DFT results

With ωB97M-V/SMD//B3LYP-D4 with no outer waters, we obtain for the aqueous conversion of [Mn(HO2)2(H2O)4]⁺ (octahedral, quintet, ligand bound by 2 O, protonated at O ×2) to [Mn(HO2)(H2O2)(OH)(H2O)3]⁺ (octahedral, quintet, ligand bound by 1 O and 1 OH, protonated at O ×2 and coordinated O) (balanced by liquid water; ligand, in any protonation state: peroxide) (remark: not checked against measurements) a change in standard Gibbs free energy at 25 °C of 15.2 kJ/mol.
With HSE06 on r2SCAN+rVV10 geometries, we obtain for polar orthorhombic HfO<sub>2</sub> (space group 29) with cation-site Mg at 3.12% and compensating O vacancies on 1.56% of the O sublattice (-3% biaxially strained (111) film, disorder represented by a single Hf<sub>31</sub>MgO<sub>63</sub> SQS, concerted polarization flip, polar and spacer layers exchanging roles) a calculated E<sub>gap</sub> (at the transition state) of 5.6 eV.
With ωB97M-V//ωB97X-D3(BJ), we obtain for gaseous Mo(O2CH)3 (name: tris(formato)molybdenum) (remark: not checked against measurements) a first vertical ionization energy of 8.87 eV, an IP_ad of 8.11 eV, an EA (vertical) of 0.36 eV, an EA (adiabatic) of 1.18 eV and an E(neutral) − E(anion) at the anion's equilibrium geometry of 3.31 eV.
With rev-vdW-DF2//r2SCAN+rVV10, we obtain for the reaction Ga(CH3CN)* + CH3CN(g) → Ga(CH3CN)2* at a top Ga atom (originally bonded to 3 F and 2 O) on fluorinated beta-Ga<sub>2</sub>O<sub>3</sub>(010), 11.6 F/nm² (1.37 nm^2 surface supercell) (remark: not checked against measurements; a state may be metastable; the surface is metastable, as it has a lower form) a reaction energy of the ligand uptake step of -0.18 eV.